DFT results

Calculations on a 2-atom titanium cluster on oxygen-covered Mo(110) (1/2 monolayer, three-fold hollows, 2×1) (lowest energy found, reactions with the surface allowed) with GGA-PBEsol (remark: the same calculation in r2SCAN+rVV10 missed its lab check; it reacts with the surface, and a lower structure may well be missing) yield a binding energy per atom relative to isolated adatoms (positive = bound) of 0.81 eV, a formation energy per atom relative to the bulk metal of -0.89 eV and a mean adsorption energy per atom relative to free atoms (positive = exothermic) of 6.71 eV.
With r2SCAN+rVV10, we obtain for a cluster of 3 Zn atoms on a single layer of 1T-PtSe2 (minimum-energy configuration found, non-reacted with the surface) (remark: this method missed its lab check) a binding energy per atom relative to isolated adatoms (positive = bound) of 0.23 eV, a binding energy of one atom to the rest of the adsorbed cluster, relative to an isolated adatom (positive if bound) of 0.43 eV, a formation energy per atom relative to the bulk metal of 1.12 eV and a mean adsorption energy per atom relative to free atoms (positive = exothermic) of 0.57 eV.
With r2SCAN+rVV10, we obtain for Re_2 on Si(100)-(2×1) fully terminated by H at one H per dimer atom (lowest energy found, reactions with the surface allowed) (remark: this method missed its lab check; an atom lies within the surface; includes the cost of raising sunken adatoms to the surface; it reacts with the surface, and a lower structure may well be missing) a binding energy per atom relative to isolated adatoms (positive = bound) of 0.35 eV.
Calculations on a 4-atom Cu cluster on the bare m-WO3(001) surface (minimum-energy configuration found, non-reacted with the surface) with GGA-PBEsol (remark: the same calculation in r2SCAN+rVV10 missed its lab check; the flat form isn't level) yield a binding energy per atom relative to isolated adatoms (positive = bound) of -0.41 eV, a binding energy of one atom to the rest of the adsorbed cluster, relative to an isolated adatom (positive if bound) of -0.31 eV, a formation energy per atom relative to the bulk metal of 0.95 eV, a mean adsorption energy per atom relative to free atoms (positive = exothermic) of 3.13 eV and a fragmentation energy into adsorbed clusters of 2 and 2 atoms of 0.07 eV.
With RPBE, we obtain for a 3-atom Ti cluster on Pt(111) (lowest form found, unreacted with the surface) (remark: the same calculation in r2SCAN+rVV10 missed its lab check; rests on an intact structure that is metastable against reacting with the surface) a binding energy per atom relative to isolated adatoms (positive = bound) of -0.61 eV, a formation energy per atom relative to the bulk metal of -0.90 eV and a mean adsorption energy per atom relative to free atoms (positive = exothermic) of 5.71 eV.
With r2SCAN+rVV10, we obtain for adsorbed Nb cluster of size n = 2 on Ag(111) (minimum-energy configuration found, non-reacted with the surface) (remark: this method missed its lab check) a binding energy per atom relative to isolated adatoms (positive = bound) of 1.43 eV, a binding energy of one atom to the rest of the adsorbed cluster, relative to an isolated adatom (positive if bound) of 2.86 eV, a formation energy per atom relative to the bulk metal of 2.77 eV and a mean adsorption energy per atom relative to free atoms (positive = exothermic) of 3.99 eV.
With RPBE, we obtain for a supported 3-atom Co cluster on adsorbate-free C54-TiSi2(001) (lowest energy found, reactions with the surface allowed) (remark: the same calculation in r2SCAN+rVV10 missed its lab check; may include a change of the surface itself; it reacts with the surface, and a lower structure may well be missing; the thin slab distorts; the surface is metastable, as it has a lower form) a binding energy per atom relative to isolated adatoms (positive = bound) of 0.25 eV, a formation energy per atom relative to the bulk metal of -0.55 eV and a mean adsorption energy per atom relative to free atoms (positive = exothermic) of 4.91 eV.
Calculations on a 4-atom Nb cluster on bare tetragonal W2N(001), of the β-Mo2N type (lowest form found, unreacted with the surface) with GGA-PBEsol (remark: the same calculation in r2SCAN+rVV10 missed its lab check; rests on an intact structure that is metastable against reacting with the surface; the surface is metastable, as it has a lower form) yield a binding energy per atom relative to isolated adatoms (positive = bound) of 0.70 eV, a binding energy of one atom to the rest of the adsorbed cluster, relative to an isolated adatom (positive if bound) of 1.39 eV, a formation energy per atom relative to the bulk metal of 0.60 eV and a fragmentation energy into adsorbed clusters of 2 and 2 atoms of 1.79 eV.
With r2SCAN+rVV10, we obtain for an Cu_4 cluster adsorbed on the α-cristobalite SiO2(101) surface at a coverage of 4.9 single silanols/nm² (minimum-energy configuration found, non-reacted with the surface) (remark: this method missed its lab check; the intact adatom is only metastable; the flat form isn't level) a binding energy per atom relative to isolated adatoms (positive = bound) of 1.37 eV.
Calculations on a 3-atom Mg cluster on bare rutile TiO2(110) (lowest form found, unreacted with the surface) with rev-vdW-DF2 (remark: the same calculation in r2SCAN+rVV10 missed its lab check; depends on the slab's thickness) yield a binding energy per atom relative to isolated adatoms (positive = bound) of -0.12 eV, a binding energy of one atom to the rest of the adsorbed cluster, relative to an isolated adatom (positive if bound) of -0.47 eV, a formation energy per atom relative to the bulk metal of -0.68 eV and a mean adsorption energy per atom relative to free atoms (positive = exothermic) of 2.05 eV.
With GGA-PBEsol, we obtain for a 5-atom Pd cluster on monolayer MoTe2 (lowest form found, unreacted with the surface) (remark: the same calculation in r2SCAN+rVV10 missed its lab check) a binding energy per atom relative to isolated adatoms (positive = bound) of 0.19 eV, a formation energy per atom relative to the bulk metal of 1.30 eV and a mean adsorption energy per atom relative to free atoms (positive = exothermic) of 3.14 eV.
Calculations on a supported 2-atom Nb cluster on hydroxylated m-HfO2(-111) bearing 2.3 terminal and 2.3 bridging OH groups per square nanometre (minimum-energy configuration found, non-reacted with the surface) with rev-vdW-DF2 (remark: the same calculation in r2SCAN+rVV10 missed its lab check; rests on an intact structure that is metastable against reacting with the surface) yield a binding energy per atom relative to isolated adatoms (positive = bound) of 1.33 eV, a binding energy of one atom to the rest of the adsorbed cluster, relative to an isolated adatom (positive if bound) of 2.67 eV and a formation energy per atom relative to the bulk metal of 3.02 eV.
Calculations on Pt_5 on β-Si3N4(10-10) (4.5 NH2 nm⁻² and 4.5 NH nm⁻²) (minimum-energy configuration found, non-reacted with the surface) with rev-vdW-DF2 (remark: the same calculation in r2SCAN+rVV10 missed its lab check; an atom lies within the surface; may include a change of the surface itself; a lower flat form between the capping groups may have been missed; the flat form isn't level) yield a binding energy per atom relative to isolated adatoms (positive = bound) of 1.41 eV.
With rev-vdW-DF2, we obtain for a cluster of 2 Mn atoms on a single layer of 1T-SnS2 (lowest energy found, reactions with the surface allowed) (remark: the same calculation in r2SCAN+rVV10 missed its lab check; an atom lies within the surface; it reacts with the surface, and a lower structure may well be missing) a binding energy per atom relative to isolated adatoms (positive = bound) of 0.19 eV and a mean adsorption energy per atom relative to free atoms (positive = exothermic) of 3.73 eV.
Calculations on a 3-atom magnesium cluster on oxygen-covered W(110) (1/2 monolayer, three-fold hollows, 2×1) (lowest energy found, reactions with the surface allowed) with RPBE (remark: the same calculation in r2SCAN+rVV10 missed its lab check; it reacts with the surface, and a lower structure may well be missing) yield a binding energy per atom relative to isolated adatoms (positive = bound) of 0.44 eV, a formation energy per atom relative to the bulk metal of -0.40 eV and a mean adsorption energy per atom relative to free atoms (positive = exothermic) of 1.73 eV.
With GGA-PBEsol, we obtain for Sb5 adsorbed on clean wurtzite ZnO(10-10) (minimum-energy configuration found, non-reacted with the surface) (remark: the same calculation in r2SCAN+rVV10 missed its lab check) a binding energy per atom relative to isolated adatoms (positive = bound) of 1.05 eV, a binding energy of one atom to the rest of the adsorbed cluster, relative to an isolated adatom (positive if bound) of 0.79 eV, a mean adsorption energy per atom relative to free atoms (positive = exothermic) of 2.90 eV and a fragmentation energy into adsorbed clusters of 3 and 2 atoms of 0.45 eV.